Simulation summary

We ran r²SCAN on BiRhTe (space group P2_1/c, No. 14) and found that its ε1 at 633 nm is 11 and its imaginary part of the dielectric function at 633 nm is 26.
When Mg8NiPt2 (space group Immm, No. 71) is calculated with r²SCAN, the lightness (L*) is 82, the a* value is 4, the b* (CIELAB color) is -2 and the chroma C* is 4.
We ran r²SCAN+rVV10 on InTiTe2 (space group R3m) and found that its ρλ along the worst axis is 176 ×10⁻¹⁶ Ω m².
When Y2Co2Ru (space group C2/c) is calculated with r²SCAN, the rigidity modulus is 33.3 GPa, the E-modulus is 90.0 GPa, the lateral contraction ratio ν is 0.35, the ρ_calc is 7.14 g/cc, the bulk modulus (K) is 98.8 GPa and the universal anisotropy index A^U is 0.97.
When AuIBr3 (space group P1, No. 1) is calculated with r²SCAN+rVV10, the gold 5d occupation number per atom is 9.3, the EF-referenced center of mass of the occupied Au 5d partial DOS is -4.30 eV, the iodine 5p occupation number per atom is 4.8, the EF-referenced center of mass of the occupied I 5p partial DOS is -2.48 eV, the bromine 4p occupation number per atom is 5.3 and the EF-referenced center of mass of the occupied Br 4p partial DOS is -2.41 eV.
When NiPdF2 (space group R-3m, No. 166) is calculated with r²SCAN+U+rVV10, the unscreened free-carrier plasma energy ħω_p is 3.12 eV, the lowest of the three principal unscreened plasma energies is 0.09 eV, the lowest-energy plasmon is 3.78 eV, the width Δ(ħω) of the transparency band above the plasmon is 0.00 eV, the −Re(ε)/Im(ε) at a wavelength of 633 nm is 0.48 and the solar absorptance at zero transmittance is 53 %.
We ran r²SCAN+rVV10 on HgAsP (space group P3m1, No. 156) and found that its hole effective mass in the ab plane is 4.4 m_0 and its mh* (∥ c) is 0.12 m_0.
When CsRbK2Sb2O5 (space group Cm, No. 8) is calculated with r²SCAN, the atomic volume is 23 Å3/atom.
When SrCuSb (space group P6_3/mmc, No. 194) is calculated with r²SCAN+rVV10 shifted to the HSE06 gap, the long-wavelength refractive index is 3.48, the ion-clamped dielectric constant is 12.1, the refractive index n (λ = 589 nm) is 5.77, the birefringence Δn at long wavelengths is 0.479, the birefringence Δn at 589 nm is 0.634 and the direct optical absorption onset E_onset at 1 μm⁻¹ is 1.56 eV.
When RbMn2PuI8 (space group P-3, No. 147) is calculated with r²SCAN+U, the magnetization M is 1.2 Bohr magnetons per atom.
We ran r²SCAN on ScNiPb (space group P-62m, No. 189) and found that its Bader partial charge averaged over Sc sites is 1.52 e, its Bader partial charge averaged over Ni sites is -0.91 e and its Bader partial charge averaged over Pb sites is -0.61 e.
When TlSc(SO4)2 (space group P-3m1, No. 164) is calculated with r²SCAN, the in-plane (ab) electron effective mass is 1.1 m_0.